* Ge2InGaTe5 (space group P3m1, trigonal): rVV10 density 6.012 g/cc, mean distance to the closest neighbouring atom 2.924 angstrom, cell length a 4.270 angstrom, unit-cell parameter c 16.93 angstrom, avg. NN distance at the In site (6 neighbors) 3.053 angstrom
* ordered AlSe0.5S0.5 (space group P-6m2, hexagonal), -1.6% (0001) biaxial strain: PBEsol0 calculated E_gap 2.75 eV
* LaNaO2 (space group R-3m, rhombohedral), cell parameters taken from LaCuO2: PBE min. optical phonon freq. at Γ (imag. as negative) -152.9 1/cm, mean clamped-ion dielectric constant 4.085, polarization-averaged long-wavelength refractive index 2.021
* ordered Sn0.5Ge0.5O2 (space group Cmmm, orthorhombic): GLLB-SC calculated E_gap 2.42 eV